crystal & symmetry & case & method & remark & result \\
\hline
3C-SiC & - & holes & HSE06 with spin–orbit coupling & - & thermoelectric power (TEP) at 600 K with doping of 1e+18 per cubic centimetre 713 μV K⁻¹; thermoelectric power (TEP) at 600 K with doping of 1e+19 per cubic centimetre 515 μV K⁻¹; thermoelectric power (TEP) at 600 K with doping of 1e+20 per cubic centimetre 318 μV K⁻¹; thermoelectric power (TEP) at 600 K with doping of 1e+21 per cubic centimetre 134 μV K⁻¹ \\
KSrAsO4·8H2O & I41md & holes & HSE06 with spin–orbit coupling & The holes are so heavy that they may hop rather than move in bands, which the calculation assumes & thermoelectric power (TEP) at 600 K with doping of 1e+18 per cubic centimetre 808 μV K⁻¹; thermoelectric power (TEP) at 600 K with doping of 1e+19 per cubic centimetre 610 μV K⁻¹; thermoelectric power (TEP) at 600 K with doping of 1e+20 per cubic centimetre 411 μV K⁻¹; thermoelectric power (TEP) at 600 K with doping of 1e+21 per cubic centimetre 212 μV K⁻¹ \\
half-Heusler ScPtBi & - & holes & r²SCAN with spin–orbit coupling & The undoped crystal's own electrons and holes change the coefficient by 10 μV/K or more up to 10¹⁹ per cm³ at 300 K, up to 10²⁰ at 600 K and up to 10²⁰ at 900 K, and the second set's often at heavier doping and lower temperature too. Those values, of which some even have their sign reversed, hang on the gap, and on giving electrons and holes the same relaxation time. HSE06 gives these bands no gap & thermoelectric power (TEP) at 600 K with doping of 1e+18 per cubic centimetre 5 μV K⁻¹; thermoelectric power (TEP) at 600 K with doping of 1e+19 per cubic centimetre 42 μV K⁻¹; thermoelectric power (TEP) at 600 K with doping of 1e+20 per cubic centimetre 123 μV K⁻¹; thermoelectric power (TEP) at 600 K with doping of 1e+21 per cubic centimetre 50 μV K⁻¹ \\
La$_2$O$_2$Se & P-3m1, trigonal & electron transport & HSE06 with spin–orbit coupling & - & thermoelectric power (TEP) at 600 K with doping of 1e+18 per cubic centimetre -630 μV K⁻¹; thermoelectric power (TEP) at 600 K with doping of 1e+19 per cubic centimetre -433 μV K⁻¹; thermoelectric power (TEP) at 600 K with doping of 1e+20 per cubic centimetre -245 μV K⁻¹; thermoelectric power (TEP) at 600 K with doping of 1e+21 per cubic centimetre -109 μV K⁻¹ \\
Sr$_7$CaPd$_2$O$_{12}$ & R32, rhombohedral & holes & HSE06 with spin–orbit coupling & - & thermoelectric power (TEP) at 600 K with doping of 1e+18 per cubic centimetre 710 μV K⁻¹; thermoelectric power (TEP) at 600 K with doping of 1e+19 per cubic centimetre 512 μV K⁻¹; thermoelectric power (TEP) at 600 K with doping of 1e+20 per cubic centimetre 318 μV K⁻¹; thermoelectric power (TEP) at 600 K with doping of 1e+21 per cubic centimetre 151 μV K⁻¹ \\
Ba(C$_2$H$_2$O$_4$)(C$_2$O$_4$)·2H$_2$O & C2/c, monoclinic & holes & r²SCAN with spin–orbit coupling & The holes are so heavy that they may hop rather than move in bands, which the calculation assumes & thermoelectric power (TEP) at 600 K with doping of 1e+18 per cubic centimetre 796 μV K⁻¹; thermoelectric power (TEP) at 600 K with doping of 1e+19 per cubic centimetre 598 μV K⁻¹; thermoelectric power (TEP) at 600 K with doping of 1e+20 per cubic centimetre 399 μV K⁻¹; thermoelectric power (TEP) at 600 K with doping of 1e+21 per cubic centimetre 194 μV K⁻¹ \\
Sr2ZnP2 & Cmc21 & electrons & HSE06 with spin–orbit coupling & - & thermoelectric power (TEP) at 600 K with doping of 1e+18 per cubic centimetre -526 μV K⁻¹; thermoelectric power (TEP) at 600 K with doping of 1e+19 per cubic centimetre -330 μV K⁻¹; thermoelectric power (TEP) at 600 K with doping of 1e+20 per cubic centimetre -153 μV K⁻¹; thermoelectric power (TEP) at 600 K with doping of 1e+21 per cubic centimetre -62 μV K⁻¹ \\
Cu2GaAlSe4 & I-4 & electrons & HSE06 with spin–orbit coupling & - & thermoelectric power (TEP) at 600 K with doping of 1e+18 per cubic centimetre -340 μV K⁻¹; thermoelectric power (TEP) at 600 K with doping of 1e+19 per cubic centimetre -159 μV K⁻¹; thermoelectric power (TEP) at 600 K with doping of 1e+20 per cubic centimetre -55 μV K⁻¹ \\